Compound & Space group & System & Theory & Remark & Result \\
\hline
2H-AlN & - & complex of an aluminum vacancy and a zirconium substitutional on aluminum (V$_{\mathrm{Al}}$–Zr$_{\mathrm{Al}}$), charge +1, spin 3/2, about Cs symmetry, nucleus: N with 3 Al at 1.89 to 1.94 Å and 1 Zr at 2.93 Å, 3.55 Å from the atom with the most spin & DD-PBE0 on HSE06 geometries & the ground state is unsure & ¹⁴N isotropic hyperfine coupling constant 9.38 MHz; axial part b of the ¹⁴N hyperfine interaction (A∥ = a$_{iso}$ + 2b) 12.2 MHz; C$_{Q}$(¹⁴N) 5.19 MHz; local spin population from Voronoi analysis 0.811 electrons \\
hexagonal GaN & - & complex of a zinc substitutional on gallium and an aluminum substitutional on gallium (Zn$_{\mathrm{Ga}}$–Al$_{\mathrm{Ga}}$), charge 0, spin 1/2, about C1 symmetry, nucleus: N with 3 Ga at 1.91 to 1.95 Å and 1 Zn at 1.98 Å, 3.34 Å from the atom with the most spin & r2SCAN on HSE06 geometries & in a test radical the isotropic part was over 25% off the all-electron value & ¹⁴N isotropic hyperfine coupling constant 2.94 MHz; axial part b of the ¹⁴N hyperfine interaction (A∥ = a$_{iso}$ + 2b) 2.76 MHz \\
h-BN & P63/mmc & O on N's site next to a vacancy of B, at the measured lattice, charge 0, spin 1, about C2v symmetry, nucleus: N with 3 B at 1.44 to 1.46 Å, 2.37 Å from the atom with the most spin, mean of 2 alike & r2SCAN on HSE06 geometries & in a test radical the isotropic part was over 25% off the all-electron value & ¹⁴N isotropic hyperfine coupling constant 7.78 MHz; axial part b of the ¹⁴N hyperfine interaction (A∥ = a$_{iso}$ + 2b) 1.54 MHz \\
beta-Si$_{3}$N$_{4}$ & - & vanadium substitutional on silicon, charge 0, spin 1/2, about Cs symmetry, nucleus: N with 3 Si at 1.73 to 1.74 Å, 4.22 Å from the atom with the most spin, mean of 2 alike & PBEsol on HSE06 geometries & - & ¹⁴N isotropic hyperfine coupling constant 1.05 MHz; axial part b of the ¹⁴N hyperfine interaction (A∥ = a$_{iso}$ + 2b) 0.13 MHz; C$_{Q}$(¹⁴N) -2.17 MHz; local spin population from Voronoi analysis 0.002 electrons \\